Simulation summary

DFT (PBEsol) gives Rh₂AgRu [P3m1] (at the lattice parameters of RuAgCu₂) a basal-plane resistivity scaling figure of merit (ρ_0λ) of 5.132 10⁻¹⁶ Ω m² and a ρλ figure of merit for c-axis transport of 8.787 10⁻¹⁶ Ω m².
r2SCAN meta-GGA predicts that hexagonal tantalum diboride has a basal-plane resistivity scaling figure of merit (ρ_0λ) of 5.806 10⁻¹⁶ Ω m² and a ρλ figure of merit for c-axis transport of 5.521 10⁻¹⁶ Ω m².
r2SCAN meta-GGA gives tungsten [Im-3m] ((001)-plane biaxial strain: -2%) a basal-plane resistivity scaling figure of merit (ρ_0λ) of 8.214 10⁻¹⁶ Ω m², a ρλ figure of merit for c-axis transport of 8.609 10⁻¹⁶ Ω m², a total energy per atom referenced to zero strain of 23.46 meV atom⁻¹ and an average in-plane normal stress (+ tensile, − compressive) of -12.68 GPa.
DFT (PBEsol) gives TaC₂ [P6/mmm] a basal-plane resistivity scaling figure of merit (ρ_0λ) of 4.428 10⁻¹⁶ Ω m² and a ρλ figure of merit for c-axis transport of 3.990 10⁻¹⁶ Ω m².
DFT (PBEsol) predicts that γ-CuTi-type AgZr has a basal-plane resistivity scaling figure of merit (ρ_0λ) of 11.75 10⁻¹⁶ Ω m² and a ρλ figure of merit for c-axis transport of 15.45 10⁻¹⁶ Ω m².
r2SCAN meta-GGA gives γ-TiCu [P4/nmm] (at 4.5 GPa) a basal-plane resistivity scaling figure of merit (ρ_0λ) of 9.436 10⁻¹⁶ Ω m² and a ρλ figure of merit for c-axis transport of 15.29 10⁻¹⁶ Ω m².
r2SCAN meta-GGA predicts that MoRu [P-3m1] (at the lattice parameters of RuIr) has a basal-plane resistivity scaling figure of merit (ρ_0λ) of 5.125 10⁻¹⁶ Ω m² and a ρλ figure of merit for c-axis transport of 9.594 10⁻¹⁶ Ω m².
PW91 gives bcc molybdenum ((001)-plane biaxial strain: +0.8%) a basal-plane resistivity scaling figure of merit (ρ_0λ) of 6.134 10⁻¹⁶ Ω m², a ρλ figure of merit for c-axis transport of 6.099 10⁻¹⁶ Ω m², a total energy per atom referenced to zero strain of 3.112 meV atom⁻¹ and an average in-plane normal stress (+ tensile, − compressive) of 4.022 GPa.
r2SCAN meta-GGA predicts that TaMo [P4/nmm] has a basal-plane resistivity scaling figure of merit (ρ_0λ) of 7.002 10⁻¹⁶ Ω m² and a ρλ figure of merit for c-axis transport of 8.334 10⁻¹⁶ Ω m².
r2SCAN meta-GGA gives VGeSi [P4/nmm] a basal-plane resistivity scaling figure of merit (ρ_0λ) of 11.28 10⁻¹⁶ Ω m², a ρλ figure of merit for c-axis transport of 15.88 10⁻¹⁶ Ω m² and a Hill-averaged Poisson ratio of 0.198.
DFT (PBEsol) gives niobium [Im-3m] ((001)-plane biaxial strain: +0.75%) a basal-plane resistivity scaling figure of merit (ρ_0λ) of 3.879 10⁻¹⁶ Ω m², a ρλ figure of merit for c-axis transport of 3.802 10⁻¹⁶ Ω m², a total energy per atom referenced to zero strain of 1.375 meV atom⁻¹ and an average in-plane normal stress (+ tensile, − compressive) of 1.775 GPa.
r2SCAN meta-GGA gives L12 Co₃Ta [Pm-3m] (+1% [001] uniaxial strain) a basal-plane resistivity scaling figure of merit (ρ_0λ) of 10.91 10⁻¹⁶ Ω m², a ρλ figure of merit for c-axis transport of 10.70 10⁻¹⁶ Ω m², a total energy per atom referenced to zero strain of 1.118 meV atom⁻¹ and a uniaxial stress σ (positive in tension) of 3.062 GPa.
DFT (PBE) gives B2 CoAl [Pm-3m] a basal-plane resistivity scaling figure of merit (ρ_0λ) of 17.22 10⁻¹⁶ Ω m² and a ρλ figure of merit for c-axis transport of 17.05 10⁻¹⁶ Ω m².
BLYP gives Al₂RhNi [P4/mmm] a basal-plane resistivity scaling figure of merit (ρ_0λ) of 12.17 10⁻¹⁶ Ω m² and a ρλ figure of merit for c-axis transport of 9.574 10⁻¹⁶ Ω m².
DFT (PBEsol) predicts that AuPdSiSb [P3m1] has a basal-plane resistivity scaling figure of merit (ρ_0λ) of 9.694 10⁻¹⁶ Ω m² and a ρλ figure of merit for c-axis transport of 12.00 10⁻¹⁶ Ω m².
r2SCAN meta-GGA gives RhPt [I4₁/amd] a basal-plane resistivity scaling figure of merit (ρ_0λ) of 3.734 10⁻¹⁶ Ω m² and a ρλ figure of merit for c-axis transport of 4.689 10⁻¹⁶ Ω m².
DFT (PBEsol) gives delta-TiH2 [Fm-3m] (-1.5% biaxial strain in the (001) plane) a basal-plane resistivity scaling figure of merit (ρ_0λ) of 12.69 10⁻¹⁶ Ω m², a ρλ figure of merit for c-axis transport of 13.93 10⁻¹⁶ Ω m², a total energy per atom referenced to zero strain of -1.141 meV atom⁻¹ and an average in-plane normal stress (+ tensile, − compressive) of 0.675 GPa.
DFT (PBEsol) gives ordered Zr₀.₅Ti₀.₅Ge [R-3m] a basal-plane resistivity scaling figure of merit (ρ_0λ) of 46.09 10⁻¹⁶ Ω m².
DFT (PBEsol) predicts that ordered Ta₀.₅Nb₀.₅Si [P-6m2] has a basal-plane resistivity scaling figure of merit (ρ_0λ) of 12.18 10⁻¹⁶ Ω m² and a ρλ figure of merit for c-axis transport of 8.219 10⁻¹⁶ Ω m².
r2SCAN meta-GGA gives Ir₂CoTi [P4mm] a basal-plane resistivity scaling figure of merit (ρ_0λ) of 8.332 10⁻¹⁶ Ω m² and a ρλ figure of merit for c-axis transport of 15.22 10⁻¹⁶ Ω m².
DFT (PBEsol) predicts that Nb₂W [P-3m1] has a basal-plane resistivity scaling figure of merit (ρ_0λ) of 6.017 10⁻¹⁶ Ω m² and a ρλ figure of merit for c-axis transport of 5.610 10⁻¹⁶ Ω m².
AM05 predicts that α-Ti [P63/mmc] has a basal-plane resistivity scaling figure of merit (ρ_0λ) of 12.43 10⁻¹⁶ Ω m² and a ρλ figure of merit for c-axis transport of 9.774 10⁻¹⁶ Ω m².
r2SCAN meta-GGA gives NbTiC [R3m] a basal-plane resistivity scaling figure of merit (ρ_0λ) of 11.73 10⁻¹⁶ Ω m² and a ρλ figure of merit for c-axis transport of 8.242 10⁻¹⁶ Ω m².
DFT (PBEsol) gives yttrium disilicide [I4/mmm] a basal-plane resistivity scaling figure of merit (ρ_0λ) of 15.09 10⁻¹⁶ Ω m² and a ρλ figure of merit for c-axis transport of 12.15 10⁻¹⁶ Ω m².